{"formula": "Ga DB (N_3 back-bonds) with added Cl, Si₃N₄ on polar Al₀.₂₅Ga₀.₇₅N, near-interface", "case": "0.6 Å from interface 1 on the Al₀.₂₅Ga₀.₇₅N side, metal-face Al₀.₂₅Ga₀.₇₅N(0001) in contact with Si₃N₄", "xc": "HISS", "remark": "one site in one model; the site was built around H, so may be tight; a lower structure may be missing; the passivant also bonds to other atoms; not checked against measurements", "passivation reaction energy (negative if exothermic) exchanging atoms with Cl2 molecules (Fermi level at mid-gap of Al0.25Ga0.75N) [eV]": -1.33, "passivation reaction energy (negative if exothermic) from HCl, releasing 1/2 H2 (Fermi level at mid-gap of Al0.25Ga0.75N) [eV]": -0.31}
{"formula": "a Si dangling bond (backed by two Si and one O) with added Cl near the interface of Al2O3 on Si(001)", "case": "0.6 Å into the Si from interface 1, the upper (001) face of Si against Al2O3", "xc": "r²SCAN", "remark": "one site in one model; the site was built around H, so may be tight; a lower structure may be missing; not checked against measurements", "passivation reaction energy (negative if exothermic) exchanging atoms with Cl2 molecules (Fermi level at mid-gap of Si) [eV]": -2.31, "passivation reaction energy (negative if exothermic) from HCl, releasing 1/2 H2 (Fermi level at mid-gap of Si) [eV]": -1.34}